## Fe2Co (space group Fmmm), (010) surface, 6.0 Å film
DFT (PBEsol) results
surface energy: 2.75 J m⁻²

## (10-10) Li3Bi surface (space group P63/mmc, No. 194), 8.3 Å film
PET-OMat-S (machine-learned potential) results
surface energy: 0.82 J m⁻²

## AuCuFe2Bi2, (001) film, about 8 Å thick
DFT (PBE) results
a-axis length: 3.866 Å
mean NN distance: 2.697 Å
geometric thickness (center to center of the outermost atoms): 5.168 Å

## Ge3Sn (space group P3m1)
DFT (PBEsol) results
density of states within about 0.2 eV of the Fermi energy: 0.098 states/eV per atom

## Li3TlTe3 (space group Pm-3m)
DFT (PBEsol) results
formation energy from the elements: -0.50 eV/atom

## MoReS4 (space group Pmmn, No. 59), sheet, 1 layer
rev-vdW-DF2 results
density of states within about 0.2 eV of the Fermi energy: 0.524 states/eV per atom

## hcp Re (space group P63/mmc), (10-10) surface, 11.9 Å film
DFT (PBEsol) results
surface energy: 3.29 J m⁻²

## rock-salt LaAs (space group Fm-3m), (001) surface, 12.4 Å film
r2SCAN meta-GGA results
surface energy: 0.63 J m⁻²